{"formula": "SnZn2HgS4", "sg": "P-42m", "xc": "DFT-PBEsol", "remark": "doubtful: the cell and its end members may not have kept one structure", "energy of mixing from SnHg3S4 and SnZn3S4 in the P-43m structure [meV/atom]": -6.413}